First-principles data

- RhAg2Zn3 (#123): PBEsol elastic stiffness constant C33 143.3 GPa, elastic stiffness constant C44 72.60 GPa, Poisson's ratio (Voigt–Reuss–Hill average) 0.340, aggregate compressional wave velocity V_P 4.424 km s⁻¹, speed of sound (shear waves, polycrystal) 2.177 km s⁻¹, Debye temperature from elastic wave velocities 298.4 K
- Ga4Al3As6Sb (#8), neutral As antisite on the Al site (AsAl) (site 1 of 3), 56 atoms/cell: PBE0-1/3 (remark: doubtful) calculated largest E_g near the Fermi energy 1.287 eV
- cubic perovskite CsVF3: PBEsol0 calculated largest E_g near the Fermi energy 5.516 eV, calculated E_LUMO − E_HOMO 5.516 eV, largest atomic spin magnetic moment 2.693 Bohr magnetons
- Ba2Cu3O5 (#71): MACE-MPA-0 (machine-learned potential) V/N 14.4 Å³/atom
- Hf3Ta2Ga3 (#193): HSE06 electronic density of states near the Fermi level (within about 0.4 eV) 0.360 states/eV per atom
- MgAl2O4 spinel (Fd-3m): PBEsol aggregate compressional wave velocity V_P 9.543 km s⁻¹, speed of sound (shear waves, polycrystal) 5.266 km s⁻¹, Debye temperature from elastic wave velocities 824.6 K [observed: longitudinal speed of sound 9.94 km/s (spinel), transverse speed of sound 5540 m/s (spinel, polycrystal), Debye temperature 879 K (spinel, 298 K, from elastic constants, from room-temperature elastic data)]
- HfW3N2 (#99), neutral W monovacancy (VW) (site 3 of 3), 24-atom supercell, referenced to the pure elements: PBEsol formation energy E_f 0.48 eV
- PdAuIn4(101) surface (#123), 3.7 Å thin film: HISS (remark: doubtful) workfunction 4.07 eV